DFT results

When the gas-phase abstraction Ga(C2H5)3 + H → Ga(C2H4)(C2H5)2 + H2 is calculated with transition-state theory with Eckart tunneling on r²SCAN-D4//ωB97X-D3(BJ), the log10 of the rate constant in cm³ molecule⁻¹ s⁻¹ (100 °C, high-pressure limit) is -9.5, the log10 of the rate constant in cm³ molecule⁻¹ s⁻¹ (200 °C, high-pressure limit) is -9.7, the log10 of the rate constant in cm³ molecule⁻¹ s⁻¹ (300 °C, high-pressure limit) is -9.8 and the log10 of the rate constant in cm³ molecule⁻¹ s⁻¹ (400 °C, high-pressure limit) is -9.9. We ran transition-state theory with Eckart tunneling on PW6B95-D3(BJ)//ωB97X-D3(BJ) on the gas-phase ligand exchange SiH2I2 + Zn(C2H5)2 → SiHI2CH2CH3 + ZnH(C2H5) (remark: not checked against measurements) and found that its log10 of the rate constant in cm³ molecule⁻¹ s⁻¹ (100 °C, high-pressure limit) is -30.0, its log10 of the rate constant in cm³ molecule⁻¹ s⁻¹ (200 °C, high-pressure limit) is -26.9, its log10 of the rate constant in cm³ molecule⁻¹ s⁻¹ (300 °C, high-pressure limit) is -24.9 and its log10 of the rate constant in cm³ molecule⁻¹ s⁻¹ (400 °C, high-pressure limit) is -23.4. When the gas-phase addition MoO2Br2 + SiH4 → MoH(O)(SiH3O)Br2 is calculated with transition-state theory with Eckart tunneling on r²SCAN-D4//ωB97X-D3(BJ) (remark: not checked against measurements; may be far slower at low pressure), the log10 of the rate constant in cm³ molecule⁻¹ s⁻¹ (100 °C, high-pressure limit) is -24.8, the log10 of the rate constant in cm³ molecule⁻¹ s⁻¹ (200 °C, high-pressure limit) is -22.4, the log10 of the rate constant in cm³ molecule⁻¹ s⁻¹ (300 °C, high-pressure limit) is -20.8 and the log10 of the rate constant in cm³ molecule⁻¹ s⁻¹ (400 °C, high-pressure limit) is -19.6. When the gas-phase abstraction pathway from SiH(CH3)3 + O to SiH(CH2)(CH3)2 + OH is calculated with transition-state theory with Eckart tunneling on PBE0-D3(BJ)//ωB97X-D3(BJ), the log10 of the rate constant in cm³ molecule⁻¹ s⁻¹ (100 °C, high-pressure limit) is -11.9, the log10 of the rate constant in cm³ molecule⁻¹ s⁻¹ (200 °C, high-pressure limit) is -11.9, the log10 of the rate constant in cm³ molecule⁻¹ s⁻¹ (300 °C, high-pressure limit) is -11.8 and the log10 of the rate constant in cm³ molecule⁻¹ s⁻¹ (400 °C, high-pressure limit) is -11.7. We ran transition-state theory with Eckart tunneling on CCSD(T)//ωB97X-D3(BJ) on RuCl2(CO)3 + SiH4 → Ru(SiH3)Cl(CO)3 + HCl (silylation, gas phase) (remark: not checked against measurements; its basis overbinds saddles with such heavy atoms, so the barrier is probably too low) and found that its log10 of the rate constant in cm³ molecule⁻¹ s⁻¹ (100 °C, high-pressure limit) is -13.1, its log10 of the rate constant in cm³ molecule⁻¹ s⁻¹ (200 °C, high-pressure limit) is -13.1, its log10 of the rate constant in cm³ molecule⁻¹ s⁻¹ (300 °C, high-pressure limit) is -13.1 and its log10 of the rate constant in cm³ molecule⁻¹ s⁻¹ (400 °C, high-pressure limit) is -13.0. When the reaction of MoCl5 with H2O2 to form Mo(OOH)Cl4 and HCl in the gas phase is calculated with transition-state theory with Eckart tunneling on r²SCAN-D4//ωB97X-D3(BJ) (remark: the same calculation in ωB97M-V missed its lab check on rates), the log10 of the rate constant in cm³ molecule⁻¹ s⁻¹ (100 °C, high-pressure limit) is -14.4, the log10 of the rate constant in cm³ molecule⁻¹ s⁻¹ (200 °C, high-pressure limit) is -14.4, the log10 of the rate constant in cm³ molecule⁻¹ s⁻¹ (300 °C, high-pressure limit) is -14.4 and the log10 of the rate constant in cm³ molecule⁻¹ s⁻¹ (400 °C, high-pressure limit) is -14.3. We ran transition-state theory with Eckart tunneling on PW6B95-D3(BJ)//ωB97X-D3(BJ) on the gas-phase abstraction Rh(Me-amd)(CO)2 + H → Rh(CH3NC(CH2)NCH3)(CO)2 + H2 (Me-amd: N,N'-dimethylacetamidinate) (remark: not checked against measurements) and found that its log10 of the rate constant in cm³ molecule⁻¹ s⁻¹ (100 °C, high-pressure limit) is -14.4, its log10 of the rate constant in cm³ molecule⁻¹ s⁻¹ (200 °C, high-pressure limit) is -13.8, its log10 of the rate constant in cm³ molecule⁻¹ s⁻¹ (300 °C, high-pressure limit) is -13.4 and its log10 of the rate constant in cm³ molecule⁻¹ s⁻¹ (400 °C, high-pressure limit) is -13.0. When the gas-phase ligand exchange MoH2Cp2 + Al(C2H5)3 → MoH(C2H5)Cp2 + AlH(C2H5)2 is calculated with transition-state theory with Eckart tunneling on r²SCAN-D4//ωB97X-D3(BJ) (remark: not checked against measurements), the log10 of the rate constant in cm³ molecule⁻¹ s⁻¹ (100 °C, high-pressure limit) is -35.3, the log10 of the rate constant in cm³ molecule⁻¹ s⁻¹ (200 °C, high-pressure limit) is -31.3, the log10 of the rate constant in cm³ molecule⁻¹ s⁻¹ (300 °C, high-pressure limit) is -28.6 and the log10 of the rate constant in cm³ molecule⁻¹ s⁻¹ (400 °C, high-pressure limit) is -26.7. We ran transition-state theory with Eckart tunneling on ωB97M-V//ωB97X-D3(BJ) on SiHCl3 + SiH2Cl2 → SiHCl2SiHCl2 + HCl (silylation, gas phase) (remark: not checked against measurements) and found that its log10 of the rate constant in cm³ molecule⁻¹ s⁻¹ (100 °C, high-pressure limit) is -51.7, its log10 of the rate constant in cm³ molecule⁻¹ s⁻¹ (200 °C, high-pressure limit) is -43.8, its log10 of the rate constant in cm³ molecule⁻¹ s⁻¹ (300 °C, high-pressure limit) is -38.6 and its log10 of the rate constant in cm³ molecule⁻¹ s⁻¹ (400 °C, high-pressure limit) is -34.9. When HfI4 + CH3 → HfI3 + CH3I (abstraction, gas phase) is calculated with transition-state theory with Eckart tunneling on PBE0-D3(BJ)//ωB97X-D3(BJ) (remark: not checked against measurements; in ωB97M-V at 300 °C it's limited by the products' separation, so only an upper bound; part of the path wasn't followed, so the barrier may be higher; strong spin-orbit coupling is left out), the log10 of the rate constant in cm³ molecule⁻¹ s⁻¹ (100 °C, high-pressure limit) is -24.3, the log10 of the rate constant in cm³ molecule⁻¹ s⁻¹ (200 °C, high-pressure limit) is -20.8, the log10 of the rate constant in cm³ molecule⁻¹ s⁻¹ (300 °C, high-pressure limit) is -18.5 and the log10 of the rate constant in cm³ molecule⁻¹ s⁻¹ (400 °C, high-pressure limit) is -16.9. We ran transition-state theory with Eckart tunneling on r²SCAN-D4//ωB97X-D3(BJ) on the oxidative addition CuCl(g) + H2O(g) → CuH(OH)Cl(g) (remark: the same calculation in ωB97M-V missed its lab check on rates; needs a change of spin, so may be far slower; may be far slower at low pressure; a path in another spin may be far faster) and found that its log10 of the rate constant in cm³ molecule⁻¹ s⁻¹ (100 °C, triplet path, high-pressure limit) is -41.1, its log10 of the rate constant in cm³ molecule⁻¹ s⁻¹ (200 °C, triplet path, high-pressure limit) is -34.9, its log10 of the rate constant in cm³ molecule⁻¹ s⁻¹ (300 °C, triplet path, high-pressure limit) is -30.8 and its log10 of the rate constant in cm³ molecule⁻¹ s⁻¹ (400 °C, triplet path, high-pressure limit) is -27.8. We ran transition-state theory with Eckart tunneling on ωB97M-V//ωB97X-D3(BJ) on the gas-phase ligand exchange Rh(CH2CHCHCH2)Cp + AlH3 → RhH(CH2CHCHCH2) + AlH2Cp (remark: not checked against measurements; in ωB97M-V at 300 °C it's limited by the products' separation, so only an upper bound; one step's saddle wasn't found in DFT) and found that its log10 of the rate constant in cm³ molecule⁻¹ s⁻¹ (100 °C, high-pressure limit) is -28.0, its log10 of the rate constant in cm³ molecule⁻¹ s⁻¹ (200 °C, high-pressure limit) is -23.5, its log10 of the rate constant in cm³ molecule⁻¹ s⁻¹ (300 °C, high-pressure limit) is -20.5 and its log10 of the rate constant in cm³ molecule⁻¹ s⁻¹ (400 °C, high-pressure limit) is -18.4. We ran transition-state theory with Eckart tunneling on ωB97M-V//ωB97X-D3(BJ) on the gas-phase reaction HfI4 + SiF(OH)(OSiH3)2 → Hf(OSiF(OSiH3)2)I3 + HI (second reactant: a molecular model of a silanol beside a fluoride; surface modeled: silica) (remark: not checked against measurements; another of the model's groups binds in the highest saddle, which may lie too low) and found that its log10 of the rate constant in cm³ molecule⁻¹ s⁻¹ (100 °C, high-pressure limit) is -16.7, its log10 of the rate constant in cm³ molecule⁻¹ s⁻¹ (200 °C, high-pressure limit) is -16.8, its log10 of the rate constant in cm³ molecule⁻¹ s⁻¹ (300 °C, high-pressure limit) is -16.7 and its log10 of the rate constant in cm³ molecule⁻¹ s⁻¹ (400 °C, high-pressure limit) is -16.7. We ran transition-state theory with Eckart tunneling on ωB97M-V//ωB97X-D3(BJ) on the reaction of MoO2Br2 with N2H4 to form MoO2(NH2NH)Br and HBr in the gas phase (remark: this method missed its lab check on rates) and found that its log10 of the rate constant in cm³ molecule⁻¹ s⁻¹ (100 °C, high-pressure limit) is -16.4, its log10 of the rate constant in cm³ molecule⁻¹ s⁻¹ (200 °C, high-pressure limit) is -16.2, its log10 of the rate constant in cm³ molecule⁻¹ s⁻¹ (300 °C, high-pressure limit) is -16.0 and its log10 of the rate constant in cm³ molecule⁻¹ s⁻¹ (400 °C, high-pressure limit) is -15.8. When the gas-phase reaction HfCl4 + SiH(OSiH3)3 → HfHCl3 + SiCl(OSiH3)3 (second reactant: a molecular model of a hydride; surface modeled: silica) is calculated with transition-state theory with Eckart tunneling on ωB97M-V//ωB97X-D3(BJ) (remark: not checked against measurements; another of the model's groups binds in the highest saddle, which may lie too low), the log10 of the rate constant in cm³ molecule⁻¹ s⁻¹ (100 °C, high-pressure limit) is -24.4, the log10 of the rate constant in cm³ molecule⁻¹ s⁻¹ (200 °C, high-pressure limit) is -22.7, the log10 of the rate constant in cm³ molecule⁻¹ s⁻¹ (300 °C, high-pressure limit) is -21.5 and the log10 of the rate constant in cm³ molecule⁻¹ s⁻¹ (400 °C, high-pressure limit) is -20.6. We ran transition-state theory with Eckart tunneling on ωB97M-V//ωB97X-D3(BJ) on the gas-phase reaction MoO2Br2 + SiH(OSiH3)3 → MoH(O)2Br + SiBr(OSiH3)3 (second reactant: a molecular model of a hydride; surface modeled: silica) (remark: not checked against measurements) and found that its log10 of the rate constant in cm³ molecule⁻¹ s⁻¹ (100 °C, high-pressure limit) is -30.4, its log10 of the rate constant in cm³ molecule⁻¹ s⁻¹ (200 °C, high-pressure limit) is -27.4, its log10 of the rate constant in cm³ molecule⁻¹ s⁻¹ (300 °C, high-pressure limit) is -25.4 and its log10 of the rate constant in cm³ molecule⁻¹ s⁻¹ (400 °C, high-pressure limit) is -24.0. We ran transition-state theory with Eckart tunneling on PW6B95-D3(BJ)//ωB97X-D3(BJ) on the gas-phase formation of W(C2H5)Cl5 and Al(C2H5)2Cl from WCl6 and Al(C2H5)3 via ligand exchange (remark: not checked against measurements) and found that its log10 of the rate constant in cm³ molecule⁻¹ s⁻¹ (100 °C, high-pressure limit) is -22.5, its log10 of the rate constant in cm³ molecule⁻¹ s⁻¹ (200 °C, high-pressure limit) is -21.1, its log10 of the rate constant in cm³ molecule⁻¹ s⁻¹ (300 °C, high-pressure limit) is -20.1 and its log10 of the rate constant in cm³ molecule⁻¹ s⁻¹ (400 °C, high-pressure limit) is -19.4. We ran transition-state theory with Eckart tunneling on PBE0-D3(BJ)//ωB97X-D3(BJ) on the gas-phase abstraction SiH(N(CH3)2)3 + H → Si(N(CH3)2)3 + H2 (remark: part of the path wasn't followed, so the barrier may be higher) and found that its log10 of the rate constant in cm³ molecule⁻¹ s⁻¹ (100 °C, high-pressure limit) is -9.6, its log10 of the rate constant in cm³ molecule⁻¹ s⁻¹ (200 °C, high-pressure limit) is -9.6, its log10 of the rate constant in cm³ molecule⁻¹ s⁻¹ (300 °C, high-pressure limit) is -9.6 and its log10 of the rate constant in cm³ molecule⁻¹ s⁻¹ (400 °C, high-pressure limit) is -9.6. When the addition reaction MoOF4 + CH3OH → Mo(CH3O)(OH)F4 in the gas phase is calculated with transition-state theory with Eckart tunneling on CCSD(T)//ωB97X-D3(BJ) (ωB97X-V for some structures) (remark: not checked against measurements; may be far slower at low pressure; its basis overbinds saddles with such heavy atoms, so the barrier is probably too low), the log10 of the rate constant in cm³ molecule⁻¹ s⁻¹ (100 °C, high-pressure limit) is -26.6, the log10 of the rate constant in cm³ molecule⁻¹ s⁻¹ (200 °C, high-pressure limit) is -24.1, the log10 of the rate constant in cm³ molecule⁻¹ s⁻¹ (300 °C, high-pressure limit) is -22.4 and the log10 of the rate constant in cm³ molecule⁻¹ s⁻¹ (400 °C, high-pressure limit) is -21.2. When the gas-phase ligand exchange Ta((CH3)3CN)(N(CH3)2)3 + Si2H6 → TaH((CH3)3CN)(N(CH3)2)2 + CH3N(CH3)SiH2SiH3 is calculated with transition-state theory with Eckart tunneling on PW6B95-D3(BJ)//ωB97X-D3(BJ) (remark: not checked against measurements), the log10 of the rate constant in cm³ molecule⁻¹ s⁻¹ (100 °C, high-pressure limit) is -19.4, the log10 of the rate constant in cm³ molecule⁻¹ s⁻¹ (200 °C, high-pressure limit) is -18.8, the log10 of the rate constant in cm³ molecule⁻¹ s⁻¹ (300 °C, high-pressure limit) is -18.3 and the log10 of the rate constant in cm³ molecule⁻¹ s⁻¹ (400 °C, high-pressure limit) is -17.9. When Rh(CH2CHCH2)3 + SiH2Cl2 → Rh(CH2CHCH2)2(SiHCl2) + CH3CHCH2 (silylation, gas phase) is calculated with transition-state theory with Eckart tunneling on PW6B95-D3(BJ)//ωB97X-D3(BJ) (remark: not checked against measurements), the log10 of the rate constant in cm³ molecule⁻¹ s⁻¹ (100 °C, high-pressure limit) is -19.9, the log10 of the rate constant in cm³ molecule⁻¹ s⁻¹ (200 °C, high-pressure limit) is -18.9, the log10 of the rate constant in cm³ molecule⁻¹ s⁻¹ (300 °C, high-pressure limit) is -18.3 and the log10 of the rate constant in cm³ molecule⁻¹ s⁻¹ (400 °C, high-pressure limit) is -17.8. We ran transition-state theory with Eckart tunneling on ωB97M-V//ωB97X-D3(BJ) on the gas-phase oxidative addition Pt(CH2CHCH2)2 + NH3 → PtH(CH2CHCH2)2(NH2) (remark: this method missed its lab check on rates; may be far slower at low pressure) and found that its log10 of the rate constant in cm³ molecule⁻¹ s⁻¹ (100 °C, high-pressure limit) is -38.3, its log10 of the rate constant in cm³ molecule⁻¹ s⁻¹ (200 °C, high-pressure limit) is -32.9, its log10 of the rate constant in cm³ molecule⁻¹ s⁻¹ (300 °C, high-pressure limit) is -29.3 and its log10 of the rate constant in cm³ molecule⁻¹ s⁻¹ (400 °C, high-pressure limit) is -26.7. When RuCl4 + SiH3 → RuCl3 + SiH3Cl (abstraction, gas phase) is calculated with transition-state theory with Eckart tunneling on ωB97M-V//ωB97X-D3(BJ) (remark: not checked against measurements; in ωB97M-V at 300 °C it's limited by collisions, so only an upper bound; a ground state's spin is unsure; needs a change of spin, so may be far slower; overstated, as the saddle lies below the reactants), the log10 of the rate constant in cm³ molecule⁻¹ s⁻¹ (100 °C, quartet path, high-pressure limit) is -9.4, the log10 of the rate constant in cm³ molecule⁻¹ s⁻¹ (200 °C, quartet path, high-pressure limit) is -9.3, the log10 of the rate constant in cm³ molecule⁻¹ s⁻¹ (300 °C, quartet path, high-pressure limit) is -9.3 and the log10 of the rate constant in cm³ molecule⁻¹ s⁻¹ (400 °C, quartet path, high-pressure limit) is -9.2. When the gas-phase abstraction TaF5 + CH3 → TaF4 + CH3F is calculated with transition-state theory with Eckart tunneling on r²SCAN-D4//ωB97X-D3(BJ) (remark: not checked against measurements; strong spin-orbit coupling is left out), the log10 of the rate constant in cm³ molecule⁻¹ s⁻¹ (100 °C, high-pressure limit) is -30.3, the log10 of the rate constant in cm³ molecule⁻¹ s⁻¹ (200 °C, high-pressure limit) is -26.4, the log10 of the rate constant in cm³ molecule⁻¹ s⁻¹ (300 °C, high-pressure limit) is -23.9 and the log10 of the rate constant in cm³ molecule⁻¹ s⁻¹ (400 °C, high-pressure limit) is -22.1. When the gas-phase abstraction pathway from RuCl4 + H to RuCl3 + HCl is calculated with transition-state theory with Eckart tunneling on ωB97M-V//ωB97X-D3(BJ) (remark: not checked against measurements; in ωB97M-V at 300 °C it's limited by collisions, so only an upper bound; a ground state's spin is unsure; needs a change of spin, so may be far slower; a far lower saddle may exist; overstated, as the saddle lies below the reactants), the log10 of the rate constant in cm³ molecule⁻¹ s⁻¹ (100 °C, quartet path, high-pressure limit) is -8.7, the log10 of the rate constant in cm³ molecule⁻¹ s⁻¹ (200 °C, quartet path, high-pressure limit) is -8.6, the log10 of the rate constant in cm³ molecule⁻¹ s⁻¹ (300 °C, quartet path, high-pressure limit) is -8.6 and the log10 of the rate constant in cm³ molecule⁻¹ s⁻¹ (400 °C, quartet path, high-pressure limit) is -8.5. When the gas-phase protolysis Zn(C2H5)2 + HCOOH → Zn(C2H5)(HCOO) + C2H6 is calculated with transition-state theory with Eckart tunneling on ωB97M-V//ωB97X-D3(BJ) (remark: this method missed its lab check on rates), the log10 of the rate constant in cm³ molecule⁻¹ s⁻¹ (100 °C, high-pressure limit) is -14.8, the log10 of the rate constant in cm³ molecule⁻¹ s⁻¹ (200 °C, high-pressure limit) is -14.8, the log10 of the rate constant in cm³ molecule⁻¹ s⁻¹ (300 °C, high-pressure limit) is -14.8 and the log10 of the rate constant in cm³ molecule⁻¹ s⁻¹ (400 °C, high-pressure limit) is -14.7. We ran transition-state theory with Eckart tunneling on ωB97M-V//ωB97X-D3(BJ) on the gas-phase reaction CoCp(CO) + Si(NH2)(OSiH3)3 → CoH(NHSi(OSiH3)3)Cp(CO) (second reactant: a molecular model of an amino group on oxide; surface modeled: silicon oxynitride) (remark: not checked against measurements; needs a change of spin, so may be far slower) and found that its log10 of the rate constant in cm³ molecule⁻¹ s⁻¹ (100 °C, singlet path, high-pressure limit) is -29.0, its log10 of the rate constant in cm³ molecule⁻¹ s⁻¹ (200 °C, singlet path, high-pressure limit) is -26.7, its log10 of the rate constant in cm³ molecule⁻¹ s⁻¹ (300 °C, singlet path, high-pressure limit) is -25.2 and its log10 of the rate constant in cm³ molecule⁻¹ s⁻¹ (400 °C, singlet path, high-pressure limit) is -24.1. When the gas-phase oxidative addition Ir(hfac)(CO)2 + H2 → IrH2(hfac)(CO)2 (hfac: hexafluoroacetylacetonate) is calculated with transition-state theory with Eckart tunneling on PW6B95-D3(BJ)//ωB97X-D3(BJ) (remark: the same calculation in ωB97M-V missed its lab check on rates; may be far slower at low pressure), the log10 of the rate constant in cm³ molecule⁻¹ s⁻¹ (100 °C, high-pressure limit) is -25.9, the log10 of the rate constant in cm³ molecule⁻¹ s⁻¹ (200 °C, high-pressure limit) is -22.9, the log10 of the rate constant in cm³ molecule⁻¹ s⁻¹ (300 °C, high-pressure limit) is -20.9 and the log10 of the rate constant in cm³ molecule⁻¹ s⁻¹ (400 °C, high-pressure limit) is -19.5. When the gas-phase formation of MoH(O)F3 and SiHCl2F from MoOF4 and SiH2Cl2 via ligand exchange is calculated with transition-state theory with Eckart tunneling on CCSD(T)//ωB97X-D3(BJ) (remark: not checked against measurements; its basis overbinds saddles with such heavy atoms, so the barrier is probably too low), the log10 of the rate constant in cm³ molecule⁻¹ s⁻¹ (100 °C, high-pressure limit) is -24.6, the log10 of the rate constant in cm³ molecule⁻¹ s⁻¹ (200 °C, high-pressure limit) is -22.5, the log10 of the rate constant in cm³ molecule⁻¹ s⁻¹ (300 °C, high-pressure limit) is -21.1 and the log10 of the rate constant in cm³ molecule⁻¹ s⁻¹ (400 °C, high-pressure limit) is -20.2. We ran transition-state theory with Eckart tunneling on ωB97M-V//ωB97X-D3(BJ) on the gas-phase silylation IrCp(CO)2 + SiH4 → Ir(SiH3)(CO)2 + CpH (remark: not checked against measurements; a lower saddle may exist) and found that its log10 of the rate constant in cm³ molecule⁻¹ s⁻¹ (100 °C, high-pressure limit) is -30.7, its log10 of the rate constant in cm³ molecule⁻¹ s⁻¹ (200 °C, high-pressure limit) is -27.0, its log10 of the rate constant in cm³ molecule⁻¹ s⁻¹ (300 °C, high-pressure limit) is -24.6 and its log10 of the rate constant in cm³ molecule⁻¹ s⁻¹ (400 °C, high-pressure limit) is -22.9. We ran transition-state theory with Eckart tunneling on r²SCAN-D4//ωB97X-D3(BJ) on the gas-phase abstraction Ir(MeCp)(cod) + H → Ir(cyclo[CH2CH2CHCHCH2CHCHCH])(MeCp) + H2 (cod: 1,5-cyclooctadiene) (remark: not checked against measurements) and found that its log10 of the rate constant in cm³ molecule⁻¹ s⁻¹ (100 °C, high-pressure limit) is -9.0, its log10 of the rate constant in cm³ molecule⁻¹ s⁻¹ (200 °C, high-pressure limit) is -9.2, its log10 of the rate constant in cm³ molecule⁻¹ s⁻¹ (300 °C, high-pressure limit) is -9.4 and its log10 of the rate constant in cm³ molecule⁻¹ s⁻¹ (400 °C, high-pressure limit) is -9.5. We ran transition-state theory with Eckart tunneling on r²SCAN-D4//ωB97X-D3(BJ) on TaF5 + Si2Cl6 → Ta(SiCl3)F4 + SiCl3F (silylation, gas phase) (remark: not checked against measurements) and found that its log10 of the rate constant in cm³ molecule⁻¹ s⁻¹ (100 °C, high-pressure limit) is -32.9, its log10 of the rate constant in cm³ molecule⁻¹ s⁻¹ (200 °C, high-pressure limit) is -29.2, its log10 of the rate constant in cm³ molecule⁻¹ s⁻¹ (300 °C, high-pressure limit) is -26.8 and its log10 of the rate constant in cm³ molecule⁻¹ s⁻¹ (400 °C, high-pressure limit) is -25.0.